First-principles data

At the PBE level, rhombohedral WTiN2 [R-3m] (at 3 GPa) shows a density of states within about 0.2 eV of the Fermi level of 0.536 states/eV per atom.